First-principles data

According to vdW-DF-cx, PtNi2CuTi4 (P4mm) (cell parameters taken from PtNi2CuAl4) has a mean density of states in a window of roughly ±0.2 eV centred on E_F of 1.340 states/eV per atom.
At the AM05 level, FeRhPtNi (Pmmm) shows a mean density of states in a window of roughly ±0.2 eV centred on E_F of 0.854 states/eV per atom, a mean Fermi velocity ⟨v_F⟩ of 3.274 10⁵ m/s, a spin polarization near E_F of 7.54 % and a maximum local spin moment of 3.007 μ_B.
At the revTPSS level, CdPbTeO6 (P312) shows a mean density of states in a window of roughly ±0.2 eV centred on E_F of 0.324 states/eV per atom.
According to WC, Ta2VSiC4 (P3m1) (cell parameters taken from Ta2NbSiC4) has a mean density of states in a window of roughly ±0.2 eV centred on E_F of 0.582 states/eV per atom.
According to WC, TiPdSi2 (Pmmm) has a mean density of states in a window of roughly ±0.2 eV centred on E_F of 0.470 states/eV per atom and a mean Fermi velocity ⟨v_F⟩ of 4.375 10⁵ m/s.
At the v2-sregTM level, TiNbMo3Al3 (Pmm2) shows a mean density of states in a window of roughly ±0.2 eV centred on E_F of 0.664 states/eV per atom.
According to v2-sregTM, Ag5Al4 (P-1) (+1.5% uniaxial strain along [001], other dimensions held) has a mean density of states in a window of roughly ±0.2 eV centred on E_F of 0.224 states/eV per atom.
According to PBEsol, VPtGa (P63/mmc) (remark: not the ground state; doubtful) has a mean density of states in a window of roughly ±0.2 eV centred on E_F of 1.044 states/eV per atom.
At the vdW-DF3-opt1 level, Au3Ni4In2 (C2/m) (ε_biax = +2% in the (001) plane, all other strains zero) shows a mean density of states in a window of roughly ±0.2 eV centred on E_F of 0.572 states/eV per atom.
At the r2SCAN level, TaTiMn4B2 (Amm2) (+2.4% uniaxial strain along [100]) (remark: doubtful) shows a mean density of states in a window of roughly ±0.2 eV centred on E_F of 0.586 states/eV per atom, a spin polarization near E_F of -0.79 %, a maximum local spin moment of 2.629 μ_B, an energy difference ΔE with respect to the unstrained lattice of 5.823 meV/atom and a tension-positive uniaxial stress of 6.625 GPa.
At the LAK level, antiperovskite Sc3InN shows a mean density of states in a window of roughly ±0.2 eV centred on E_F of 0.488 states/eV per atom.
At the r2SCAN level, AlGeSb (P-3m1) (on the lattice of GaGeSb) shows a mean density of states in a window of roughly ±0.2 eV centred on E_F of 0.057 states/eV per atom.